Ti6Ru2ZnCd3 (I4mm) / r2SCAN-L (remark: doubtful: it includes the strain energy of another functional's geometry) / Ti3RuZn2–Ti3RuCd2 mixing energy (P4/mmm endmembers as reference) 56.65 meV per atom